First-principles data

* cadmium(II) chloride [P-3m1, trigonal]: vdW-DF-C09 G_VRH 12.56 GPa, Hill-averaged Young's modulus 32.47 GPa, elastic modulus C11 60.10 GPa, elastic modulus C12 21.82 GPa, elastic modulus C13 15.35 GPa, elastic modulus C33 28.52 GPa
* CdCu2Li [P63/mmc, hexagonal]: PET-MAD-S 1.6 (machine-learned potential) G_VRH 21.55 GPa, Hill-averaged Young's modulus 58.52 GPa, elastic modulus C11 82.44 GPa, elastic modulus C12 53.87 GPa, elastic modulus C13 48.74 GPa, elastic modulus C33 175.8 GPa